Simulation summary

tetragonal Zr4AgGa (I422, #97) | MACE-MPA-0 (machine-learned potential) | bulk modulus: 86 GPa
tetragonal Sn3Ge2C (I-4m2, #119), +2% axial strain along [001] at fixed cross-section | r²SCAN | lowest optical phonon at the zone centre (negative if imaginary): 53.58 cm⁻¹
monoclinic As2Te5 (C2/m, #12) | rVV10 | volume: 32.6 Å³/atom
cubic double perovskite strontium aluminum niobate | GGA-PBEsol | volume: 11.7 Å³/atom
MoIrAl (Imma) | MACE-MPA-0 (machine-learned potential) | energy of formation: -0.29 eV/atom
tetragonal Ag2CdZrS4 (I-42m, #121), -0.5% (100) biaxial strain | HSE (remark: without LO-TO splitting) | top optical phonon: 367 cm-1
PdPt2Al3 (P4/mmm) | GGA-PBEsol | energy of formation: -0.93 eV/atom
orthorhombic IrB (iridium monoboride) (Cmcm, #63) | r2SCAN-L | density of states within about 0.2 eV of the Fermi level: 0.195 states/eV per atom | mean Fermi velocity: 5.748 10⁵ m/s
tetragonal AgNi2AlO4 (I-42m, #121), +1.2% (110) biaxial strain | PBEsol+U | net moment: 0.50 μB/atom
tetragonal Na2ScBO4 (I-4, #82) | AM05 | computed smallest direct gap: 4.325 eV
cubic SrMg2In (F-43m, #216) | r²SCAN | volume: 27.2 Å³/atom
tetragonal RuSn2 (I4/mcm, #140), -0.8% (100) biaxial strain | PET-OMat-S (machine-learned potential) | energy relative to the unstrained cell: 1.678 meV/atom | mean in-plane stress, positive in tension: -1.740 GPa